Mg4Zr5 [I4/mmm], neutral Zr vacancy (V_Zr) (next to 6 Mg and 6 Zr), 27-atom simulation cell by r²SCAN -> average outward breathing displacement of the defect's nearest neighbours 0.008 Å, largest displacement magnitude among host-lattice atoms 0.146 Å
AgHg2GaSe2S2 [Fmm2] by HSE06 -> me* 0.09 mₑ
Sc8Ta [I4/mmm], neutral Sc vacancy (next to 11 Sc and 1 Ta), 27-atom cell, Ta-rich by r²SCAN+SOC (remark: doubtful: it includes the strain energy of another functional's geometry) -> defect formation energy 1.95 eV
CdSn3Se4 [P4/mmm], (110) surface, 8.8 Å film by PET-MAD-S 1.6 (machine-learned potential) -> surface energy σ 0.28 J/m2
CrAl12 [Im-3], (001) facet, 7.5 Å thick layer by HSE06 -> work function 4.07 eV
moissanite-6H (SiC), substitutional Mg on the Si site (Mg_Si) (site 3 of 3), 1 of 24 replaced by LDA (remark: doubtful: it includes the strain energy of another functional's geometry) -> substitution energy E_sub 4.31 eV
IrCu3Al6, thin (11-20)-oriented layer, ca. 8 Å thick, outermost aluminum exchanged for titanium by LDA -> mean density of states in a window of roughly ±0.2 eV centred on EF 0.900 states/eV per atom, largest local spin magnetic moment μ_spin 0.012 μB
ScNi5Al4 [P4/mmm], (110) facet, 8.2 Å thick layer by r²SCAN -> avg. NN distance rNN 2.441 Å, separation of the film's two opposite outermost atomic planes 6.772 Å, minimum distance between any two atoms 2.341 Å
ThCr2Si2-type SrCo2Si2 by PBEsol -> heat of formation -0.58 eV/atom
Ti4Ru5Si [P4/mmm], (101) surface, 11.9 Å film by SCAN+rVV10 -> mean density of states in a window of roughly ±0.2 eV centred on EF 0.361 states/eV per atom
AgGa2AsSe2 [I-4m2] by HSE12 -> calculated minimum direct band gap 1.183 eV
B20 PtAl [P213], substitutional Mg on the Al site (Mg_Al), 25% Mg substitution by r²SCAN -> mean density of states in a window of roughly ±0.4 eV centred on EF 0.348 states/eV per atom
Co3NiCu2 [P-6m2], (11-20) facet, 4.9 Å thick layer by HISS (remark: doubtful: it includes the strain energy of another functional's geometry) -> surface energy σ 1.19 J/m2
FrZnAs [P-6m2], (11-20) surface, 6.4 Å film by r²SCAN+SOC -> calculated band-gap energy 1.14 eV
CaZnAsH [R-3m], (11-20) facet, 10.2 Å thick layer by HSE06 -> EA 2.71 eV
Rb2PdN2O4Cl2 [Cmce] by LDA -> calculated minimum direct band gap 1.965 eV
Co3Si [Cmcm], (110) facet, 14.2 Å thick layer by N12 (remark: doubtful: it includes the strain energy of another functional's geometry) -> surface energy σ 2.53 J/m2
BiSbTe2Se, 2D sheet by PBEsol+D3 -> EA 4.57 eV
IrRh2 [I41/amd], (001) facet, 17.1 Å thick layer by r²SCAN+SOC (remark: doubtful: it includes the strain energy of another functional's geometry) -> surface energy σ 2.97 J/m2
Co6Cu [C2/m] by r²SCAN -> lowest ω_opt(Γ) (< 0 if imaginary) 128.9 cm⁻¹
CdAl4SbAs2PSe [Pm] by PBEsol -> mean atomic volume 24.4 Å³ per atom
LaAu2ZnGa2 [P-3m1], (11-20) facet, 4.4 Å thick layer by HSEsol -> mean density of states in a window of roughly ±0.2 eV centred on EF 0.577 states/eV per atom
MgWPt2 [P4/mmm] by r²SCAN+SOC -> mean density of states in a window of roughly ±0.4 eV centred on EF 0.465 states/eV per atom
MgCuInTe3 [Cm], (010) facet, 4.4 Å thick layer by HSE03 -> calculated minimum direct band gap 2.112 eV